Simulation summary

With DFT (r2SCAN), we obtain for BaZrF6 (R-3m) a density ρ of 4.58 g cm⁻³, an E_compound − E_competing phases of 45 meV per atom and a cohesive energy per atom of 5.75 eV atom⁻¹.
Calculations on CuHS (P212121) with HSEsol yield a magnetization M of 0.00 μB/atom.